{"formula": "O₈SiSn₆", "sg": "#216", "xc": "WC", "remark": "doubtful: it includes the strain energy of another functional's geometry", "formation energy per atom [eV per atom]": -1.60}